First-principles data

HSE gives Rb₂Cs₂Zn₄As₃P in Cm, No. 8 a P–neighbour distance averaged over the 3 closest atoms of 2.404 angstrom and an As–neighbour distance averaged over the 3 closest atoms of 2.459 angstrom.
r²SCAN predicts that Na₂Be₂AsP in C2/m, No. 12 has a P–neighbour distance averaged over the 3 closest atoms of 2.130 angstrom and an As–neighbour distance averaged over the 3 closest atoms of 2.196 angstrom.
r2SCAN+D3(BJ) predicts that P₂Te₃ in C2/m, No. 12 has a P–neighbour distance averaged over the 3 closest atoms of 2.629 angstrom.